Simulation summary

K3LaU2Se6 (C2/m); r2SCAN+rVV10; number of electrons in occupied 3p states per K atom: 6.0; mean energy of the filled potassium 3p states measured from the valence band edge: -14.87 eV; number of electrons in occupied 5d states per La atom: 1.8; number of electrons in occupied 4f states per La atom: 0.2; mean energy of the filled lanthanum 4f states measured from the valence band edge: -2.63 eV; number of electrons in occupied 6d states per U atom: 1.9
orthorhombic La6MnSb15 (#44); r2SCAN+rVV10; number of electrons in occupied 5d states per La atom: 2.1; barycentre of the filled part of the La 5d band referenced to the Fermi energy: -2.39 eV; number of electrons in occupied 4f states per La atom: 0.2; barycentre of the filled part of the La 4f band referenced to the Fermi energy: -1.39 eV; number of electrons in occupied 3d states per Mn atom: 5.6; barycentre of the filled part of the Mn 3d band referenced to the Fermi energy: -3.37 eV
triclinic C11H8Cl4N3ORe (#2); r2SCAN+rVV10; number of electrons in occupied 2p states per N atom: 3.3; mean energy of the filled nitrogen 2p states measured from the valence band edge: -5.70 eV; number of electrons in occupied 1s states per H atom: 0.7; mean energy of the filled hydrogen 1s states measured from the valence band edge: -6.28 eV; number of electrons in occupied 3p states per Cl atom: 5.3; mean energy of the filled chlorine 3p states measured from the valence band edge: -2.88 eV
monoclinic SnMoF6 (#12); r2SCAN+U; number of electrons in occupied 2p states per F atom: 5.6; mean energy of the filled fluorine 2p states measured from the valence band edge: -4.61 eV